[DD-PBE0 on HSE06 geometries] Si, Mn at a substitutional site (Mn(Si)), charge -1, spin 2, about Cs symmetry, nucleus: Mn with 4 Si at 2.43 to 2.47 Å, part of the defect and with the most spin (remark: transition-metal guests' couplings missed their lab check; may be spin-contaminated; the orbital term is left out, and may be large): A_iso(⁵⁵Mn) = -37.5 MHz, ⁵⁵Mn dipolar HFC constant (A∥ − A_iso)/2 = -9.31 MHz
[PBEsol on HSE06 geometries] beta-N4Si3 (#176), Mn at the Si position (Mn(Si)), charge +1, spin 1, about Cs symmetry, nucleus: Mn with 4 N at 1.74 to 1.78 Å, part of the defect and with the most spin (remark: transition-metal guests' couplings missed their lab check; the orbital term is left out, and may be large): A_iso(⁵⁵Mn) = -84.4 MHz, ⁵⁵Mn dipolar HFC constant (A∥ − A_iso)/2 = -31.4 MHz
[DD-PBE0 on HSE06 geometries] GaInO4Zn (#10), Mn at the Ga position (Mn(Ga)), Ga and Zn ordered in rows, charge +2, spin 1, about Cs symmetry, nucleus: Mn with 5 O at 1.67 to 2.09 Å, part of the defect and with the most spin (remark: transition-metal guests' couplings missed their lab check; the orbital term is left out, and may be large): A_iso(⁵⁵Mn) = -107 MHz, ⁵⁵Mn dipolar HFC constant (A∥ − A_iso)/2 = 53.1 MHz
[PBEsol on HSE06 geometries] 4H-CSi, Mn at the Si position (Mn(Si)), 4H polytype, charge -1, spin 2, on the quasi-cubic site of Si, about Cs symmetry, nucleus: Mn with 4 C at 2.01 to 2.04 Å, part of the defect and with the most spin (remark: transition-metal guests' couplings missed their lab check; the orbital term is left out, and may be large): A_iso(⁵⁵Mn) = -62.5 MHz, ⁵⁵Mn dipolar HFC constant (A∥ − A_iso)/2 = -15.0 MHz